tetragonal BaXeF8 [P422, #89], element: F / an NMR calculation (GIPAW in r²SCAN-L) / ¹⁹F NMR shielding span (σ_33 − σ_11): 529 ppm
chalcopyrite BeCN2 [I-42d, #122], temperature: 300, grain: 20 / HSE06 / κ_L along c at 300 K (HSE06, phonon BTE): 525.64 W/(m·K)